Simulation summary

| formula | space group | case | theory | result |
|---|---|---|---|---|
| Rb3Ca2PaSe6 | C2/m | - | r2SCAN + SOC | VB spin splitting 0.00 meV; k-linear spin-splitting coefficient of the valence band 0.00 eV Å; CB spin splitting 0.00 meV; conduction-band spin-splitting coefficient α 0.00 eV Å |
| Sc3CoRu2Sn3 | P-62m | 99Ru Mössbauer effect | r2SCAN meta-GGA | ruthenium isomer shift referenced to metallic ruthenium -0.27 mm/s; quadrupolar coupling constant at the Ru nucleus 0.56 mm/s; Vzz(Ru) 7.25 ×10²¹ V/m²; asymmetry parameter of the electric field gradient at Ru 0.00 |
| tetragonal Sr8Fe8O23 | - | - | r2SCAN+U | 400–700 nm absorption cross section per volume of a sphere in water in the small-particle limit 14 μm²/μm³; 700–1350 nm absorption cross section per volume of a sphere in water in the small-particle limit 9.0 μm²/μm³ |
| Y3Ge2S | Immm | - | r2SCAN meta-GGA | Vzz(Ge) 4.49 ×10²¹ V/m²; asymmetry parameter of the electric field gradient at Ge 0.56; absolute value of eQV_zz/h at the germanium nucleus 21.3 MHz; Ge NQR frequency ν_NQR (highest line) 3.45 MHz; Vzz(S) 0.36 ×10²¹ V/m²; asymmetry parameter of the electric field gradient at S 0.24 |